Calculations on La4PtAg3 (space group Pmm2) with r²SCAN yield an unscreened Drude plasma frequency ħω_p of 3.34 eV, a minimum principal-axis bare plasma energy ħω_p,min of 2.98 eV, a lowest plasmon frequency of 11.12 eV, a negative of the ratio of the real to the imaginary part of the permittivity at 633 nm of 0.60, a solar absorptivity of the opaque material of 40 % and a T_lum (film thickness 10 nm) of 43 %.

Calculations on AlZn₇ (space group #139) with r²SCAN yield an unscreened Drude plasma frequency ħω_p of 11.30 eV, a minimum principal-axis bare plasma energy ħω_p,min of 10.97 eV, a lowest plasmon frequency of 12.63 eV, a negative of the ratio of the real to the imaginary part of the permittivity at 633 nm of 7.8, a solar absorptivity of the opaque material of 8 % and a T_lum (film thickness 10 nm) of 27 %.

Calculations on In₃Ni₄Y₂ (space group #64) with r²SCAN yield an unscreened Drude plasma frequency ħω_p of 3.10 eV, a minimum principal-axis bare plasma energy ħω_p,min of 2.90 eV, a lowest plasmon frequency of 13.15 eV, a negative of the ratio of the real to the imaginary part of the permittivity at 633 nm of 0.18, a solar absorptivity of the opaque material of 41 % and a T_lum (film thickness 10 nm) of 30 %.

Calculations on Ga₂AuSrGe (space group #44) with r²SCAN yield an unscreened Drude plasma frequency ħω_p of 4.91 eV, a minimum principal-axis bare plasma energy ħω_p,min of 4.16 eV, a lowest plasmon frequency of 12.60 eV, a negative of the ratio of the real to the imaginary part of the permittivity at 633 nm of 0.54, a solar absorptivity of the opaque material of 35 % and a T_lum (film thickness 10 nm) of 35 %.

With r²SCAN, we obtain for Zr₅N₆ (space group #12) an unscreened Drude plasma frequency ħω_p of 4.51 eV, a minimum principal-axis bare plasma energy ħω_p,min of 4.11 eV, a lowest plasmon frequency of 1.95 eV, an extent of the optically clear region above the plasmon energy of 0.33 eV, a solar absorptivity of the opaque material of 54 % and a T_lum (film thickness 10 nm) of 79 %.

Calculations on IrNiHf₂ (space group #11) with r²SCAN yield an unscreened Drude plasma frequency ħω_p of 3.78 eV, a minimum principal-axis bare plasma energy ħω_p,min of 3.24 eV, a lowest plasmon frequency of 16.03 eV, a negative of the ratio of the real to the imaginary part of the permittivity at 633 nm of 0.10, a solar absorptivity of the opaque material of 41 % and a T_lum (film thickness 10 nm) of 23 %.

Calculations on CrWTa₂ (space group #123) with r²SCAN yield an unscreened Drude plasma frequency ħω_p of 6.20 eV, a minimum principal-axis bare plasma energy ħω_p,min of 5.04 eV, a lowest plasmon frequency of 22.99 eV, a solar absorptivity of the opaque material of 38 %, a T_lum (film thickness 10 nm) of 22 % and a width of the photon-energy range with hyperbolic dispersion of 0.00 eV.

Calculations on Al₃Sc₃C (space group #227) with r²SCAN yield an unscreened Drude plasma frequency ħω_p of 2.45 eV, a lowest plasmon frequency of 14.89 eV, a solar absorptivity of the opaque material of 45 %, a T_lum (film thickness 10 nm) of 19 % and a mean ε2 over 800–2500 nm (interband only, no Drude term) of 32.

Calculations on MgFe2NiC (space group P4/mmm) with r²SCAN yield an unscreened Drude plasma frequency ħω_p of 2.80 eV, a lowest plasmon frequency of 15.93 eV, a negative of the ratio of the real to the imaginary part of the permittivity at 633 nm of 0.08, a solar absorptivity of the opaque material of 48 %, a T_lum (film thickness 10 nm) of 39 % and a mean ε2 over 800–2500 nm (interband only, no Drude term) of 32.

With r²SCAN, we obtain for Pd2PtZn2 (space group Cmmm) an unscreened Drude plasma frequency ħω_p of 6.28 eV, a minimum principal-axis bare plasma energy ħω_p,min of 6.19 eV, a negative of the ratio of the real to the imaginary part of the permittivity at 633 nm of 0.40, a solar absorptivity of the opaque material of 37 %, a T_lum (film thickness 10 nm) of 29 % and a width of the photon-energy range with hyperbolic dispersion of 0.00 eV.

With r²SCAN, we obtain for Fe₆MnGe₆ (space group #191) an unscreened Drude plasma frequency ħω_p of 4.54 eV, a minimum principal-axis bare plasma energy ħω_p,min of 3.55 eV, a lowest plasmon frequency of 18.74 eV, a negative of the ratio of the real to the imaginary part of the permittivity at 633 nm of 0.10, a solar absorptivity of the opaque material of 41 % and a T_lum (film thickness 10 nm) of 25 %.

With r²SCAN, we obtain for W₄VNb (space group #123) an unscreened Drude plasma frequency ħω_p of 6.62 eV, a minimum principal-axis bare plasma energy ħω_p,min of 5.97 eV, a lowest plasmon frequency of 15.28 eV, a negative of the ratio of the real to the imaginary part of the permittivity at 633 nm of 0.05, a solar absorptivity of the opaque material of 36 % and a T_lum (film thickness 10 nm) of 19 %.

With r²SCAN, we obtain for SnInMg (space group #107) an unscreened Drude plasma frequency ħω_p of 8.84 eV, a minimum principal-axis bare plasma energy ħω_p,min of 7.43 eV, a lowest plasmon frequency of 12.05 eV, a negative of the ratio of the real to the imaginary part of the permittivity at 633 nm of 1.9, a solar absorptivity of the opaque material of 13 % and a T_lum (film thickness 10 nm) of 13 %.

With r²SCAN, we obtain for ZnAuPt₄ (space group #123) an unscreened Drude plasma frequency ħω_p of 6.71 eV, a minimum principal-axis bare plasma energy ħω_p,min of 5.27 eV, a negative of the ratio of the real to the imaginary part of the permittivity at 633 nm of 0.61, a solar absorptivity of the opaque material of 29 %, a T_lum (film thickness 10 nm) of 23 % and a width of the photon-energy range with hyperbolic dispersion of 0.00 eV.

With r2SCAN+rVV10, we obtain for GaY₃Te₂ (space group #71) an unscreened Drude plasma frequency ħω_p of 2.23 eV, a minimum principal-axis bare plasma energy ħω_p,min of 1.74 eV, a lowest plasmon frequency of 14.96 eV, a solar absorptivity of the opaque material of 59 %, a T_lum (film thickness 10 nm) of 45 % and a width of the photon-energy range with hyperbolic dispersion of 0.00 eV.

With r2SCAN+rVV10, we obtain for Y4Bi2SbAs (space group P2/m) an unscreened Drude plasma frequency ħω_p of 2.09 eV, a minimum principal-axis bare plasma energy ħω_p,min of 1.99 eV, a lowest plasmon frequency of 15.27 eV, a solar absorptivity of the opaque material of 60 %, a T_lum (film thickness 10 nm) of 38 % and a width of the photon-energy range with hyperbolic dispersion of 0.00 eV.

Calculations on Al₃NiTi₂ (space group #194) with r²SCAN yield an unscreened Drude plasma frequency ħω_p of 2.52 eV, a minimum principal-axis bare plasma energy ħω_p,min of 2.12 eV, a lowest plasmon frequency of 17.52 eV, a negative of the ratio of the real to the imaginary part of the permittivity at 633 nm of 0.02, a solar absorptivity of the opaque material of 44 % and a T_lum (film thickness 10 nm) of 23 %.

Calculations on ZrSc₅As₆ (space group #12) with r²SCAN yield an unscreened Drude plasma frequency ħω_p of 3.53 eV, a minimum principal-axis bare plasma energy ħω_p,min of 3.46 eV, a lowest plasmon frequency of 17.52 eV, a solar absorptivity of the opaque material of 58 %, a T_lum (film thickness 10 nm) of 30 % and a width of the photon-energy range with hyperbolic dispersion of 0.00 eV.

With r²SCAN, we obtain for Nb3Ir2Pd (space group P4/mmm) an unscreened Drude plasma frequency ħω_p of 6.36 eV, a minimum principal-axis bare plasma energy ħω_p,min of 4.91 eV, a lowest plasmon frequency of 12.76 eV, a solar absorptivity of the opaque material of 36 %, a T_lum (film thickness 10 nm) of 15 % and a width of the photon-energy range with hyperbolic dispersion of 0.00 eV.

With r²SCAN, we obtain for Ga₄Eu (space group #139) an unscreened Drude plasma frequency ħω_p of 4.45 eV, a minimum principal-axis bare plasma energy ħω_p,min of 2.89 eV, a lowest plasmon frequency of 13.63 eV, a solar absorptivity of the opaque material of 38 %, a T_lum (film thickness 10 nm) of 16 % and a width of the photon-energy range with hyperbolic dispersion of 0.00 eV.

Calculations on PtPdTi₂ (space group #65) with r²SCAN yield an unscreened Drude plasma frequency ħω_p of 5.08 eV, a minimum principal-axis bare plasma energy ħω_p,min of 4.90 eV, a lowest plasmon frequency of 11.80 eV, a negative of the ratio of the real to the imaginary part of the permittivity at 633 nm of 0.29, a solar absorptivity of the opaque material of 39 % and a T_lum (film thickness 10 nm) of 26 %.

Calculations on Sn₆Au₃La₂ (space group #107) with r²SCAN yield an unscreened Drude plasma frequency ħω_p of 3.67 eV, a minimum principal-axis bare plasma energy ħω_p,min of 2.60 eV, a lowest plasmon frequency of 12.48 eV, a negative of the ratio of the real to the imaginary part of the permittivity at 633 nm of 0.10, a solar absorptivity of the opaque material of 36 % and a T_lum (film thickness 10 nm) of 21 %.

With r²SCAN, we obtain for Pd₂BaAsP (space group #139) an unscreened Drude plasma frequency ħω_p of 4.32 eV, a minimum principal-axis bare plasma energy ħω_p,min of 2.56 eV, a lowest plasmon frequency of 12.75 eV, a solar absorptivity of the opaque material of 49 %, a T_lum (film thickness 10 nm) of 43 % and a width of the photon-energy range with hyperbolic dispersion of 0.00 eV.

Calculations on Y4Cu2AuSb8 (space group I-42m) with r²SCAN yield an unscreened Drude plasma frequency ħω_p of 4.81 eV, a minimum principal-axis bare plasma energy ħω_p,min of 2.75 eV, a lowest plasmon frequency of 14.99 eV, a solar absorptivity of the opaque material of 43 %, a T_lum (film thickness 10 nm) of 27 % and a width of the photon-energy range with hyperbolic dispersion of 0.00 eV.